1. BaSrSiSe4 in P21/m: r2SCAN+rVV10 elastic stiffness constant C46 -4.3 GPa